First-principles data

bare α-quartz SiO2(0001) surface, dangling bonds closed by siloxane bridges, band of the antisymmetric deformation of CH3 bonded to Si (6 modes per cell) at the reacting site after the step SiMe3(NMe2) → SiMe3* + NMe2*, cell area 1.4 nm²
functional: rev-vdW-DF2
remark: such values missed their lab check in r2SCAN+rVV10; the product may have lower forms
harmonic vibrational frequency (intensity-weighted average): 1409 cm-1